DFT results

| crystal | symmetry | system | lab value | method | result |
|---|---|---|---|---|---|
| MoPt5 | Cmmm | - | - | r²SCAN | electronic density of states near the Fermi level (within about 0.2 eV) 1.050 states/eV per atom |
| ordered MgSi0.5Ge0.5O3 | C2/m | - | - | rSCAN | V/N 8.6 Å3/atom |
| CsKLi2ZrSe4 | P2 | uniaxially strained by -1% along [100] | - | DD-PBE0 | calculated band gap Eg 4.14 eV |
| 2H-SiC | P63mc | -0.5% uniaxial strain along [11-20] | unstrained SiC (2H, P63mc): band gap = 3.3 eV | PBEsol+D3 | calculated band gap Eg 2.06 eV |
| NbWCr2 | Fm-3m | - | - | LDA | lowest ω_opt(Γ) (< 0 if imaginary) 208.7 cm⁻¹ |
| ordered Cd0.25Hg0.75Se0.25Te0.75 | R3m | - | - | PBEsol | elastic stiffness coefficient c44 11.55 GPa; νH 0.358; speed of sound (longitudinal, polycrystalline) 2.878 km s⁻¹; polycrystalline transverse sound velocity 1.354 km s⁻¹; elastic Debye temperature θD 141.6 K |
| D022 TaAl3 | I4/mmm | +2% biaxial strain in the (001) plane, other dimensions held | - | HSE06 | electronic density of states near the Fermi level (within about 0.2 eV) 0.110 states/eV per atom; E_strain 13.83 meV atom⁻¹; mean in-plane stress (negative in compression) 6.724 GPa |
| Re3Ga | Fm-3m | - | - | PET-OMat-S (machine-learned potential) | lowest ω_opt(Γ) (< 0 if imaginary) 27.87 cm⁻¹ |